We ran HSE06//r2SCAN+rVV10 on the removal of one surface atom as Ge(g) on Si0.5Ge0.5(100)-(2×1), with one H on each dimer atom, after adsorbing 6.5 O per nm² (1.23 nm² cell) (remark: not checked against measurements; a rebuilt layer, which a real surface needn't reach; an upper bound; one random arrangement of the alloy) and found that its E_rem, lowest value among the sites found, any ligands sourced from the surface is 5.70 eV.